{"formula": "β-Si3N4(0001) functionalized with OH at 6.0/nm² and NH at 6.0/nm²", "case": "band of the O-H stretch of OH bonded to Si (one mode per cell) at the reacting site after the step O-H* + HfCl4 → O-HfCl3* + HCl, simulation cell of 1.5 nm²", "xc": "HSE06-D3(BJ)", "remark": "not checked against measurements; the product may have lower forms", "IR intensity per cell from the dynamic dipole normal to the surface [km/mol]": 45}
{"formula": "4H-SiC", "sg": "P63mc", "case": "interstitial Ir, 4H polytype, charge -1, atom: Si with 3 C at 1.84 to 2.03 Å and 1 Ir at 2.15 Å, 2.2 Å from the defect", "xc": "HSE06 ΔSCF on r2SCAN geometries", "remark": "such values missed their lab check; the frozen core may make Si's shifts 10 to 20% too large", "Si 2p BE shift referenced to the same crystallographic site in the pristine host [eV]": -0.93, "Si 2p core-level binding energy shift relative to the average over Si sites in the perfect crystal [eV]": -0.95}